Formula  Case  Functional  Remark  E$_{onset}$(with defect) − E$_{onset}$(without defect) for the same atom's O K-edge absorption [eV]  O K-edge absorption centroid shift relative to the same atom without the defect [eV]
a-InGaZnO$_{4}$ obtained at a quenching rate of 3 K ps⁻¹  O atom (of a hydroxyl; neighbours Ga at 1.88 Å (which has 4 O), Zn at 2.09 Å (4 O), Zn at 2.39 Å (4 O); H at 0.974 Å; 0.97 Å from the defect) at interstitial H (charge +1; as a hydroxyl; nearest metals Zn at 2.6 Å, Ga at 2.6 Å, Zn at 2.7 Å, In at 2.8 Å and In at 3.2 Å)  r2SCAN with a full core hole  such values missed their lab check; a learned potential made the glass; includes a lasting rearrangement of the glass  1.78  0.79